{"formula": "orthorhombic Cs₂AgAuI₃Cl₃", "sg": "Fmm2", "xc": "HSE06", "remark": "doubtful: it includes the strain energy of another functional's geometry", "Cs₂Au₂I₃Cl₃–Cs₂Ag₂I₃Cl₃ mixing energy (Fmm2 endmembers as reference) [meV atom⁻¹]": -23.34}